Simulation summary

With PET-OMat-S (machine-learned potential), we obtain for Ti3Al2 (No. 166) a ΔH_f of -0.3 eV per atom.

Calculations on Cu4S3O (No. 121) with HSE yield a ΔH_f of -0.1 eV per atom.

Calculations on InScTi2Ag2 (No. 107) with r²SCAN yield a ΔH_f of -0.1 eV per atom.

Calculations on PbCl4 (No. 121) with RPA@r²SCAN yield a ΔH_f of -0.7 eV per atom.